Task: estimate the HISS result for tin on the gallium site near the interface of a-HfO₂ on a-InGaZnO₄ (d = 2.9 Å from interface 1 into a-InGaZnO₄, local coordination 4 × O) (remark: one site in one model; shallow levels aren't counted).
Answer: thermodynamically stable charge state for all Fermi levels in the gap of amorphous InGaZnO₄ 1 e

Q: What does HISS give for a regular Si atom (as a self-trapping site) near the interface of amorphous SiO2 on amorphous InGaZnO4 (d = 0.1 Å from interface 2 into a-InGaZnO₄, local coordination 4 × O) (remark: one site in one model; shallow levels aren't counted)?
A: The thermodynamically stable charge state for all Fermi levels in the gap of amorphous InGaZnO₄ is 0.00 e.